Calculated properties

formula & space group & theory & remark & result \\
\hline
In6SnBi & P4/mmm & r²SCAN & elastically unstable & elastic stiffness constant C11 67.7 GPa; elastic stiffness constant C12 24.8 GPa; elastic stiffness constant C13 35.7 GPa; elastic stiffness constant C33 42.2 GPa; elastic stiffness constant C44 -1.5 GPa; elastic stiffness constant C66 1.8 GPa \\
Ca3CuIn3Si2 & P-62m, no. 189 & r²SCAN & - & elastic stiffness constant C11 110 GPa; elastic stiffness constant C12 35.1 GPa; elastic stiffness constant C13 31.3 GPa; elastic stiffness constant C33 113 GPa; elastic stiffness constant C44 49.6 GPa \\
SrZnSi & P63/mmc & r²SCAN & - & elastic stiffness constant C11 137 GPa; elastic stiffness constant C12 19.7 GPa; elastic stiffness constant C13 28.7 GPa; elastic stiffness constant C33 78.8 GPa; elastic stiffness constant C44 38.1 GPa \\
Rh6TiZr5 & C2/m, no. 12 & r²SCAN & - & elastic stiffness constant C44 78.0 GPa; elastic stiffness constant C55 44.1 GPa; elastic stiffness constant C66 89.1 GPa; elastic stiffness constant C15 10.9 GPa; elastic stiffness constant C25 -2.0 GPa; elastic stiffness constant C35 -7.5 GPa \\
TiW & Cmmm & r²SCAN & - & elastic stiffness constant C11 291 GPa; elastic stiffness constant C12 171 GPa; elastic stiffness constant C13 138 GPa; elastic stiffness constant C22 319 GPa; elastic stiffness constant C23 167 GPa; elastic stiffness constant C33 249 GPa \\
AgGaScSn & Pmmm, no. 47 & r²SCAN & - & elastic stiffness constant C44 50.6 GPa; elastic stiffness constant C55 38.9 GPa; elastic stiffness constant C66 41.7 GPa \\
C9H16Cl2NO8Pr & P-1, no. 2 & r2SCAN+rVV10 & - & elastic stiffness constant C24 -0.6 GPa; elastic stiffness constant C25 0.4 GPa; elastic stiffness constant C26 -0.9 GPa; elastic stiffness constant C34 -1.4 GPa; elastic stiffness constant C35 -1.3 GPa; elastic stiffness constant C36 -2.3 GPa \\
monoclinic MnSO3·3H2O & - & r2SCAN+U+rVV10 & - & elastic stiffness constant C44 21.2 GPa; elastic stiffness constant C55 20.4 GPa; elastic stiffness constant C66 24.4 GPa; elastic stiffness constant C15 -0.8 GPa; elastic stiffness constant C25 0.9 GPa; elastic stiffness constant C35 -3.4 GPa \\
In2O5P & P-1, no. 2 & r²SCAN & - & elastic stiffness constant C45 5.7 GPa; elastic stiffness constant C46 -5.9 GPa; elastic stiffness constant C56 9.4 GPa \\
Ga3Nb2Zr3 & P63/mcm, no. 193 & r²SCAN & - & elastic stiffness constant C11 254 GPa; elastic stiffness constant C12 97.0 GPa; elastic stiffness constant C13 71.8 GPa; elastic stiffness constant C33 242 GPa; elastic stiffness constant C44 78.4 GPa \\
Ca2Ge3Pt4Sn & P-4m2, no. 115 & r²SCAN & - & elastic stiffness constant C11 148 GPa; elastic stiffness constant C12 70.9 GPa; elastic stiffness constant C13 112 GPa; elastic stiffness constant C33 172 GPa; elastic stiffness constant C44 33.0 GPa; elastic stiffness constant C66 8.0 GPa \\
Hg3MgSe4 & I-42m, no. 121 & r2SCAN+rVV10 & - & elastic stiffness constant C11 61.8 GPa; elastic stiffness constant C12 47.6 GPa; elastic stiffness constant C13 47.4 GPa; elastic stiffness constant C33 61.8 GPa; elastic stiffness constant C44 20.3 GPa; elastic stiffness constant C66 20.6 GPa \\